Simulation summary

orthorhombic CuSi2N3 (Cmc21) was studied in r2SCAN, where its bulk modulus B0 equals 145 GPa.
Within r2SCAN+rVV10, monoclinic Ge4Te3S (C2/m) is found to have a crystallographic density Dx of 5.47 g/cc, an E_hull (compound itself excluded from the hull) of 26 meV per atom, an E_coh of 3.45 eV per atom and an electronic DOS g(EF) of 0.04 per eV per atom.
hexagonal TaHgSe2 (P-6m2) was studied in r2SCAN+rVV10, where its bulk modulus B0 equals 38 GPa.
Within r2SCAN, the (110) surface of half-Heusler TiNiGe (F-43m) (no spin) is found to have an E_surf of 2.40 J/m2.
monoclinic YBaK2Se3Br (P21/m) was studied in Meep, on r2SCAN with the gap of HSE06, where its wire-grid polarizer extinction ratio at 193 nm equals 45.1 dB and its WGP transmittance at 193 nm equals 28 %.
orthorhombic Cu7Na5O6 (Immm) (temperature: 300) was studied in Boltzmann equation in the hybrid HSE06, where its average κL at 300 K (HSE06, BTE) equals 1.96 W/(m K), its phonon thermal conductivity κph in the direction where it is lowest, from the Boltzmann equation with HSE06 at 300 K equals 1.74 W/(m K), its κph anisotropy ratio (max/min, 300 K, HSE06-BTE) equals 1.28, its HSE06 mean relative line width of the phonon modes at 300 K from the Peierls-Boltzmann equation equals 2.34 % and its off-diagonal fraction κOD/κL at 300 K from phonon Boltzmann transport at the HSE06 level equals 13.94 %.
Within r2SCAN, for the best-conducting or the mean polarisation, Y2Ge3 (Fmmm) (remark: above a zero of ε1 at 0.64 eV that is too damped to count) is found to have a lowest plasmon energy for the most conductive or the average polarisation of 15.18 eV.
The (31-2) surface of NaCa2Y2AsS4 (C2/m) was studied in r2SCAN+rVV10, where its E_surf equals 0.67 J/m2.
The (10-11) surface of CuAu2TaTe4 (P31) was studied in r2SCAN, where its E_surf equals 0.33 J/m2.
Within HSEsol, rhombohedral InAsTe3 (R3m) is found to have a magnetization M of 0.00 Bohr magnetons per atom.
Within HSE06, MgZn2Ti2Nb2O12 (R-3) is found to have a ΔEf of -2.63 eV per atom.
Within r2SCAN, rhombohedral VNbO2 (R-3m) is found to have a crystallographic density Dx of 6.43 g/cc, an E_hull (compound itself excluded from the hull) of 48 meV per atom, an E_coh of 6.39 eV per atom and an electronic DOS g(EF) of 0.50 per eV per atom.
Within G0W0@r2SCAN, trigonal Al2Ga4Sb5As (P3m1) (start: r²SCAN, carriers: holes) is found to have a G0W0 hole effective mass along the lightest direction of 0.15 m_e, a one-shot GW effective mass of holes in the heaviest direction of 5.77 m_e, an assured hole DOS mass mdh from single-shot GW of 0.29 m_e, a G₀W₀ valence-band complexity factor of 1.5 and an assured p-type complexity factor calculated with G0W0 of 1.5.
Within r2SCAN+rVV10, monoclinic Mg3GeSbN5 (P21) is found to have a magnetization M of 0.00 Bohr magnetons per atom.
the monoclinic Sr5Ge2N6(110) surface (C2/c) was studied in r2SCAN, where its E_surf equals 0.86 J/m2.
Sr(NH3)2Te (C2/c) was studied in r2SCAN+rVV10, where its bulk modulus B0 equals 19 GPa.
Within HSE06, monoclinic AlNaSi7P2 (P21/m) is found to have a ΔEf of -0.21 eV per atom.
orthorhombic Ti2CaO4 (Cmcm) was studied in Boltzmann equation in the hybrid HSE06 (remark: without scattering by spins), where its κph anisotropy ratio (max/min, 300 K, HSE06-BTE) equals 1.27, its phonon thermal conductivity κph in the direction where it is lowest, from the Boltzmann equation with HSE06 at 300 K equals 10.62 W/(m K) and its average κL at 300 K (HSE06, BTE) equals 11.68 W/(m K).
Within PBEsol, with the gap widened to HSE06's, monoclinic Al2InSb3 (Cc) is found to have an electronic part of the relative permittivity after widening the bandgap to that of HSE06 of 11.1 and a total (electronic + ionic) dielectric constant with the gap shifted to that of HSE06 of 12.7.
Ga4OSe5 (P1) was studied in r2SCAN, where its calculated Eg^dir equals 1.56 eV.
cubic Al3InAs4 (P-43m) (temperature: 300) was studied in Boltzmann equation in the hybrid HSE06, where its average κL at 300 K (HSE06, BTE) equals 31.21 W/(m K), its phonon thermal conductivity κph in the direction where it is lowest, from the Boltzmann equation with HSE06 at 300 K equals 31.21 W/(m K), its κph anisotropy ratio (max/min, 300 K, HSE06-BTE) equals 1.00, its HSE06 mean relative line width of the phonon modes at 300 K from the Peierls-Boltzmann equation equals 0.35 % and its off-diagonal fraction κOD/κL at 300 K from phonon Boltzmann transport at the HSE06 level equals 0.63 %.
CsHgSbTe3 (P21/c) was studied in r2SCAN, where its crystallographic density Dx equals 5.87 g/cc, its E_hull (compound itself excluded from the hull) equals -25 meV per atom and its E_coh equals 2.28 eV per atom.
hexagonal InCd (P63/mmc) was studied in r2SCAN+rVV10, from the Fermi surface, where its mean intraband plasma frequency equals 7.72 eV.
Within r2SCAN+U, monoclinic nickel(II) dichromate (P21/c) is found to have a mean atomic volume of 14.8 A^3/atom.
Within r2SCAN, the hexagonal GeSi7C8(11-20) surface (P63mc) is found to have an E_surf of 2.96 J/m2.
orthorhombic SnZrO4 (Pca21) was studied in r2SCAN, harmonic, where its softest optical mode frequency at the Γ point (r2SCAN, negative for an unstable mode) equals 111 cm-1, its frequency of the top phonon branch at Γ at the r2SCAN level, ignoring LO-TO splitting equals 759 cm-1, its lowest phonon frequency at cell-doubling wave vectors from r2SCAN (negative values denote imaginary modes) equals 61 cm-1, its largest-magnitude imaginary frequency in the r2SCAN phonon spectrum (shown as negative, 0 if none) equals 0 cm-1, its highest phonon frequency calculated with r2SCAN equals 766 cm-1 and its average phonon frequency (r2SCAN) equals 371 cm-1.
Within r2SCAN+rVV10, tetragonal Be11BaAs2P6 (I-4m2) is found to have a magnetization M of 0.00 Bohr magnetons per atom.
Within r2SCAN, the cubic MgLu2O4(311) surface (Fd-3m) is found to have an E_surf of 1.40 J/m2.
Within r2SCAN, the orthorhombic TiRbF5(101) surface (Imma) is found to have an E_surf of 0.17 J/m2.
tetragonal Cs4TeI2 (I4/mmm) was studied in DD-r2SCANH with spin-orbit coupling, where its smallest vertical gap relative to the band gap Eg, both from DD-r2SCANH equals 0.18 eV.
La2Y (P63/mmc) (spin-orbit: if heavy) was studied in r2SCAN, where its r2SCAN logarithmically averaged phonon energy ħω_log, with the spin-orbit coupling correction if any equals 6.1 meV, its clean-limit London penetration depth (r2SCAN, with any spin-orbit correction) equals 116 nm, its coherence length ξ of the defect-free superconductor from r2SCAN, with any correction for spin-orbit interaction equals 5 nm, its superconducting gap variation across the Fermi surface (r2SCAN, SOC-corrected where applicable) equals 36 % and its λ × mean-squared phonon energy from r2SCAN (SOC correction included, if any) equals 126 meV².
orthorhombic SnCsSb (Pnma) (temperature: 300) was studied in Boltzmann equation in r2SCAN, where its r2SCAN Boltzmann-equation mean phonon linewidth relative to frequency at 300 K equals 8.64 %.